First-principles data

Q: What does HSE06 give for Cs₂SnHg₂Te₄ (#12)?
A: The calculated VBM–CBM gap is 0.76 eV.

Task: estimate the r2SCAN+SOC result for a neutral Hg-on-Rh antisite (Hg_Rh) in RhHg₂ (#123) (supercell size: 24 atoms).
Answer: D(E) averaged from about 0.4 eV below to about 0.4 eV above EF 0.364 states/eV per atom

Q: What does PBEsol give for Sn at the Zn position (Sn_Zn) in CaZnIn₅ (#123) (substitution level 1/4)?
A: The substitutional energy is 0.34 eV.

Task: estimate the r²SCAN result for MgZrSb (#129).
Answer: D(E) averaged from about 0.2 eV below to about 0.2 eV above EF 0.287 states/eV per atom